First-principles data

When B on Si's site next to Zr on Si's site in α-quartz SiO2 (P3221) (in its lowest form at each charge) is calculated with DD-r2SCAN (remark: not checked against measurements), the transition level above valence band (0/-1) is 3.79 eV, the pressure coefficient of the transition level's height above the valence band (0/-1) is 29 meV/GPa and the pressure coefficient of the transition level's depth below the conduction band (0/-1) is 100 meV/GPa.
When a single Al adatom at a B-type step on Al(111) with 50% Cu in the edge row, at every other site is calculated with transition-state theory on PBEsol with r2SCAN+rVV10's prefactor (remark: the same calculation in r2SCAN+rVV10 missed its lab check on barriers; the added element's arrangement is assumed; only a scale, as the barrier is under 3 kT), the rate per path of hopping on the terrace (400 °C) is 2.3e+11 s⁻¹.
We ran rev-vdW-DF2 on MoOCl4* on NH-precovered Mo(321), 10.8 NH nm⁻² (slab cell with a surface area of 1.11 nm²) (remark: the layer rearranges into a higher form than its reference, and a lower one may exist; a pose with a barely broken bond is lower; an adsorbed state may be short-lived) and found that its net Bader charge on the adsorbate is -2.00 e, its work function change on adsorption is 2.19 eV and its highest harmonic wavenumber of the adsorbate is 515 cm-1.
We ran hybrid DFT (HSE06) on the (Pt_Si + C_i) complex in diamond cubic Si (overall spin moment 0 μB when the defect charge is 0, 1 μB when it is -1, metastable arrangement when it is 0) (remark: the same atoms are lower as another defect) and found that its transition level above valence band (0/-1) is 0.44 eV and its transition level below conduction band (0/-1) is 0.70 eV.
When the reaction Si(CH3)2(OCH(CH2N(CH3)2)(CH3))* → dmap* + Si(CH3)2* on Ni(111) (dmap: 1-dimethylamino-2-propoxide) is calculated with harmonic transition-state theory on RPBE//rev-vdW-DF2, the log10 of the forward rate constant in s⁻¹ (200 °C) is 4.6, the log10 of the forward rate constant in s⁻¹ (300 °C) is 6.1, the log10 of the forward rate constant in s⁻¹ (400 °C) is 7.2 and the log10 of the backward rate constant in s⁻¹ (300 °C, per site at unit coverages) is 5.4.
We ran LAK on r2SCAN geometries on an O atom (bonded to 1 In and 2 Ga; 3.07 Å from the defect) at an O vacancy (charge +2; the missing O was bonded to 2 In and 1 Ga; nearest metals In at 1.9 Å, In at 2.3 Å, Ga at 2.6 Å, Ga at 3.1 Å and In at 3.2 Å) in amorphous In-Ga-O with In:Ga = 1:1 (remark: such values missed their lab check; a learned potential made the glass) and found that its quadrupole coupling C_Q of ¹⁷O is 5.56 MHz.
We ran hybrid DFT (HSE06) on polar orthorhombic (Pca21) Hf0.5Zr0.5O2 with Y on 3.12% of the cation sites and P on 3.12% of the cation sites (stress-free, one quasi-random Hf15Zr15YPO64 cell) and found that its mean static permittivity (at fixed strain) is 23.2, its static permittivity along the long axis a (at fixed strain) is 19.8, its static permittivity along b (at fixed strain) is 24.4 and its static permittivity along the polar axis c (at fixed strain) is 25.6.
We ran RPBE//rev-vdW-DF2 on AlH(CH3)2 adsorbed on Al-terminated RuAl(100) precovered with 1.9 tmm per nm² (1.07 nm² cell, tmm: trimethylenemethane) (remark: the same calculation in rev-vdW-DF2 missed its lab check on clean surfaces) and found that its adsorption energy (negative if bound) is -1.02 eV and its change in adsorption energy from the clean surface (positive if weaker) is 0.26 eV.